Calculated properties

When SiH₄* → SiH₃* + H* on Co/Si-terminated CoSi(100) with 1.3 iPr-amd per nm² (1.56 nm² cell, iPr-amd: N,N'-diisopropylacetamidinate) is calculated with RPBE//rev-vdW-DF2 (remark: not checked against measurements; it may split as it lands), the reaction energy (each species adsorbed separately) is -0.47 eV.
When the H–N complex (Hᵢ–N_P) in zinc-blende gallium phosphide (charge +1, atom: Ga with 1 N at 2.06 Å and 3 P at 2.35 to 2.40 Å, 2.1 Å from the defect) is calculated with r²SCAN, the Bader charge of Ga (ground state) is 0.97 e and the change in the Bader charge of Ga (from the perfect crystal) is 0.17 e.